NaBZrO4 (space group #82) by DFT-PBEsol → elastic tensor component C13 30.92 GPa, elastic tensor component C33 86.94 GPa, elastic tensor component C44 18.75 GPa, polycrystalline Poisson's ratio ν (Hill average) 0.283, polycrystalline longitudinal sound velocity 5.210 km/s, transverse elastic wave velocity in the polycrystal 2.867 km/s
In4NPAs2 (space group #160), +1% uniaxial strain along [1-100] by DFT-PBEsol → lowest q = 0 optical phonon frequency ν_opt (minus sign if imaginary) 32.83 cm^-1
Mg2CdSeTe2 (space group #119) by hybrid DFT (HSE06) → calculated lowest direct bandgap 2.311 eV, mh* (harmonic average over directions) 0.393 m₀
Cs2Sr2PBi (space group #99), +3% biaxial strain in the (100) plane, other dimensions held by mBJ → calculated lowest direct bandgap 1.696 eV
Zn3BaO4 (space group #65) by N12 → lowest q = 0 optical phonon frequency ν_opt (minus sign if imaginary) -67.42 cm^-1
ZrAl3-type InPd3 (space group #139), -1% biaxial strain in the (100) plane by OFR2 → V/N 16 A^3/atom
TcNiPdSe6 (space group P312) by PBEsol+SOC (remark: doubtful: a missing or small moment may come from starting with too little spin, or none) → net magnetic moment μ 0.0 μB per atom
AlGa3PAs3 (space group #38) by PET-MAD-S 1.6 (machine-learned potential) → V/N 22 A^3/atom